[r2SCAN+rVV10 and r2SCAN] Ag2SnSe2S [Cmc21, No. 36]: average electronic dielectric constant = 9.41
[r²SCAN] NbSb2 [C2/m, No. 12]: mean on-site force constant Φ_ii of Nb = 213 N/m, mean on-site force constant Φ_ii of Sb = 145 N/m